Calculated properties

At the HSE06 hybrid DFT level, Ta2TiSi3C6 [P3m1] shows a density of states within about 0.4 eV of the Fermi level of 0.251 states/eV per atom. According to DFT (PBEsol), a (100)-oriented Ag4Cu surface [P4/nmm] (7.1 Å film) has a density of states within about 0.2 eV of the Fermi level of 0.297 states/eV per atom.